DFT results

According to PBEsol+U, Ti2ZrPb3O9 (space group Cmmm) (remark: doubtful) has an electron effective mass of 0.76 m_e.

According to PBE, ordered ZnS0.5Se0.5 (space group R3m) (at 3 GPa) has a volume of 20.9 Å³/atom.

According to PBE, AgCuNiBi (space group F-43m) has a volume of 17.3 Å³/atom.

According to PBEsol, InAlN2 (space group P3m1) (-4.5% uniaxial strain along [0001], other dimensions held) has an energy relative to the unstrained cell of 28.22 meV/atom and a uniaxial stress, positive in tension of -15.53 GPa.

At the PBEsol level, ScPb2NbO6 (space group Amm2) (-1% biaxial strain in the (001) plane) (remark: without LO-TO splitting) shows a highest zone-center phonon of 755 cm-1.

Measurements on unstrained BN (hexagonal, P63/mmc) find a band gap of 6.4 eV (approximate). According to GW (G0W0@PBE), h-BN (space group P63/mmc) (+1.5% biaxial strain in the (0001) plane) has a calculated band gap of 4.77 eV.

At the PET-MAD-S 1.6 (machine-learned potential) level, ordered AlAs0.5P0.5 (space group P2_1/m) shows an elastic Debye temperature of 425.2 K.

According to LDA, InGa2As3 (space group Imm2) (at 2 GPa) has a calculated smallest direct gap of 0.252 eV.

According to rev-vdW-DF2, WMo3Te8 (space group Imm2) (+3.6% uniaxial strain along [001]) (remark: doubtful) has an energy relative to the unstrained cell of 11.09 meV/atom.

At the GFN1-xTB (tight binding) level, PbSi5C6 (space group P3m1) shows a calculated band gap of 1.59 eV.

According to r2SCAN, ordered Ge0.5Si0.5O2 (space group P2_1) has a calculated band gap of 4.69 eV.

According to PBEsol, Ta2VSi6 (space group C222) has a density of states within about 0.2 eV of the Fermi level of 0.418 states/eV per atom.

According to LDA, Hf2NbCr2N5 (space group R3m) (-3% biaxial strain in the (0001) plane, other dimensions held) (remark: doubtful) has a density of states within about 0.2 eV of the Fermi level of 0.538 states/eV per atom, a largest spin moment on one atom of 1.580 μB and an energy relative to the unstrained cell of 41.66 meV/atom.

At the r²SCAN+SOC level, In2CN (space group P4/mmm) (remark: doubtful: it includes the strain energy of another functional's geometry) shows a formation energy of 0.75 eV/atom.

At the r²SCAN+D3(BJ) level, hydrogen bromide phase III (space group Cmc2_1) shows a calculated band gap of 5.26 eV.

At the revPBE level, a nanosheet of TiTe2 (titanium ditelluride) shows a calculated band gap of 0.00 eV.